Simulation summary

According to LDA, Al4 As6 Ga1 In1 (space group Cm) (remark: doubtful: it includes the strain energy of another functional's geometry) has an E_mix (ref. InAl2As3 and GaAl2As3, both Imm2) of 2.921 meV atom⁻¹. At the r2SCAN-L level, Al8 As12 Ga1 In3 (space group Cm) (remark: doubtful: it includes the strain energy of another functional's geometry) shows an E_mix (ref. InAl2As3 and GaAl2As3, both Imm2) of 2.785 meV atom⁻¹.